Calculated properties

orthorhombic CoCuAl intermetallic [Imma], 12 GPa by DFT (r2SCAN) -> average DOS within approximately ±0.2 eV of the Fermi level 0.387 states/eV per atom, spin polarisation near the Fermi level 18.95 %, maximum atom-resolved spin moment 1.235 μ_B
RbCu4Te3 [P4/mmm], +3% biaxial strain in the (001) plane by DFT (PBEsol) -> average DOS within approximately ±0.2 eV of the Fermi level 0.330 states/eV per atom, energy relative to the unstrained structure 3.046 meV per atom, ⟨σ∥⟩ (tension positive) 0.671 GPa